Crystal	Case	Method	Remark	E(TS) − E(adsorbed reactants) [eV]	ΔE‡ relative to separated reactants [eV]	Reverse activation energy relative to the adsorbed products [eV]
α-cristobalite SiO2(101) with 4.9 single silanols per nm²	reaction Zn-O-H* + GaMe3 → Zn-O-GaMe2* + CH4 (next cycle's ligand exchange; following O-H* + ZnMe2 → O-ZnMe* + CH4 and then O-ZnMe* + H2O → O-Zn(OH)* + CH4; the grafted Zn is bonded to one O and one OH of the surface), 1.63 nm² cell	r2SCAN+rVV10	this method missed its lab check on barriers; a higher saddle may lie on the way; a lower path may exist	1.11	-0.02	1.38